{"formula": "solid Cu(C9H15N2)2 (C9H15N2 has SMILES CCN=C(C)C=C1CCC[N-]1)", "case": "molecular crystal in the C2/c structure, primitive cell of 2 formula units", "xc": "r2SCAN-D4//rev-vdW-DF2", "remark": "the same calculation in rev-vdW-DF2 missed its lab check on differences between like compounds", "energy of sublimation in the static-lattice approximation [kJ/mol]": 127.2, "latent heat of sublimation at 298 K [kJ/mol]": 123.5, "D4 vdW part of the vibrationless sublimation energy [kJ/mol]": 84.4}
{"formula": "Al-terminated θ-CuAl₂(001) surface with one H adatom per supercell", "case": "144 Å² surface supercell", "xc": "LAK + Boltzmann transport", "remark": "the same calculation in r2SCAN missed its lab check on pure metals", "drift-momentum loss fraction 1 − p on electron scattering (specular = 0)": 0.221, "resistivity increase due to surface scattering times film thickness, per surface, for thick films [μΩ cm nm]": 4.48, "diffuse-scattering cross-section of a single defect [Å²]": 6.0, "Δ(ρt) relative to the clean surface, per defect per nm² [μΩ cm nm]": 1.22}
{"formula": "wurtzite GaN with 8.33% Ca and 8.33% Sn on the cation sublattice", "case": "no applied stress, one SQS realization with cell contents Ga₄₀Ca₄Sn₄N₄₈", "xc": "r2SCAN+rVV10", "remark": "not checked against measurements", "lattice constant a [Å]": 3.252, "unit-cell edge c [Å]": 5.258}
{"formula": "the gas-phase dissociative electron attachment e⁻ + CrO2F → CrOF⁻ + O", "xc": "B2GP-PLYP-D3(BJ)//ωB97X-D3(BJ)", "remark": "not checked against measurements; the double hybrid and the other functionals disagree; spin-contaminated", "0 K thermochemical limit for the reaction [eV]": 1.83}
{"formula": "diamond cubic silicon", "sg": "Fd3̄m", "case": "substitutional Se atom, defect charge of 0", "xc": "r²SCAN", "remark": "such values missed their lab check; one k-point can split like atoms by about 0.3 eV; the frozen core may make Si's shifts 10 to 20% too large", "initial-state Si 2p core-level binding energy shift relative to the pristine crystal for an atom 2.5 Å from the defect center [eV]": 0.66, "Si 2p core-electron binding energy shift ΔCEBE referenced to defect-free bulk (initial-state model, mean of 3 atoms at a distance of 2.6 Å from the defect centre) [eV]": 0.47, "Si 2p core-electron binding energy shift ΔCEBE referenced to defect-free bulk (initial-state model, mean of 11 atoms at a distance of 3.9 Å from the defect centre) [eV]": 0.09}
{"formula": "ZrNiGa", "sg": "P6̄2m", "case": "r2SCAN-relaxed structure", "xc": "r2SCAN+SOC + Boltzmann transport with a constant mean free path", "remark": "the same calculation in r2SCAN missed its lab check; so anisotropic that a polycrystal's value can lie far from the mean; numerically unsure, as it hardly conducts in one direction", "ordinary RH at 295 K (H ∥ a, low-field limit, negative if electron-like) [×10⁻¹⁰ m³/C]": -0.567, "ordinary weak-field Hall coefficient at 295 K with the field along the c axis (negative for electron-like carriers) [×10⁻¹⁰ m³/C]": 47.8, "low-field ordinary Hall constant at 295 K, averaged over field directions (positive if hole-like) [×10⁻¹⁰ m³/C]": 15.6}
{"formula": "hcp-Ru STGB (112̄2)[11̄00] with Sn solute", "case": "solute on the most highly compressed Ru site, 0.95 nm² of boundary per solute atom", "xc": "r²SCAN", "remark": "this method missed its lab check", "energy of the segregated solute minus that of the solute on a substitutional site in bulk Ru [eV]": -0.02}
{"formula": "sapphire (aluminum oxide)", "case": "Ir in an interstitial position, net magnetization 0 μB (q = -1), 1 μB (q = -2)", "xc": "DD-r2SCAN", "remark": "the same atoms are lower as another defect; one vibration describes it poorly; such values missed their lab check", "electron–phonon coupling strength (Huang–Rhys factor) in charge state -1, from the geometry of charge state -2": 93, "ħΩ (charge -1, -1/-2 configuration coordinate) [meV]": 28, "ħΩ (charge -2, -1/-2 configuration coordinate) [meV]": 30, "spectral width of the emission at T = 0 K (h⁺ capture, initial q = -2) [eV]": 0.60}
{"formula": "α-quartz SiO2", "sg": "P3221", "case": "interstitial Li, charge 0, spin 1/2, about C1 symmetry, nucleus: O with 2 Si at 1.60 to 1.61 Å, 3.46 Å from the atom with the most spin", "xc": "HSE06", "remark": "this charge is never the stable one; its structure isn't quite that of the measured centre", "a_iso(¹⁷O) [MHz]": -19.0, "¹⁷O dipolar hyperfine coupling T (A∥ = a_iso + 2T) [MHz]": -1.39, "e²qQ/h for ¹⁷O [MHz]": -5.51, "ηQ": 0.11, "net unpaired spin inside the atomic Voronoi polyhedron [electrons]": 0.036, "PAW-sphere s spin population of the atom [electrons]": 0.002}
{"formula": "aqueous conversion of [CaF(OH)(H2O)6] (distorted square antiprismatic, singlet) to [CaF(OH)(H2O)5] (capped trigonal prismatic, singlet)", "case": "H₂O(l) used to balance the equation", "xc": "LC-ωPBE-D3(BJ)/SMD//B3LYP-D4 with no outer waters", "remark": "not checked against measurements", "standard free energy change ΔG° at 25 °C [kJ/mol]": -10.9}
{"formula": "decomposition of chemisorbed or physisorbed CH₃CH(CH₃)NCHCHN to surface-bound CH₃CH(CH₃)NCHCH and N on Ni/Si-terminated NiSi(111)", "xc": "rev-vdW-DF2", "remark": "not checked against measurements", "ΔE of reaction with adsorbates at infinite separation [eV]": -0.70}
{"formula": "solid Al(C2H6Se)Cl3 (C2H6Se has SMILES C[Se]C)", "case": "molecular crystal, space group Pbcm, 4 formula units per primitive cell", "xc": "rev-vdW-DF2", "remark": "this method missed its lab check on differences between like compounds; melting and decomposition are ignored; this method overstates metal-organics' vapor pressures, on average over tenfold; this functional's sublimation energies depend on the pseudopotentials", "base-10 logarithm of the vapor pressure in Pa at 25 °C": -0.2, "base-10 logarithm of the vapor pressure in Pa at 75 °C": 2.1, "base-10 logarithm of the vapor pressure in Pa at 125 °C": 3.8, "temperature for a sublimation pressure of 1 Torr [K]": 349}